Computed values

optB88-vdW//rev-vdW-DF2 run on WO2Cl2(a) + AlH2(a) → AlH2Cl(a) + WO2Cl(a) on a W(110) surface (remark: the same calculation in rev-vdW-DF2 missed its lab check; a pose with a barely broken bond is lower; an earlier saddle may be higher) finished: ETS − EIS, with the reactants adsorbed separately as the initial state = 0.16 eV
DFT (PBEsol) run on a-Ti54N36O10, quenched from the melt (remark: one sample is partly crystalline; a learned potential made the glass) finished: dens. = 4.84 g/cc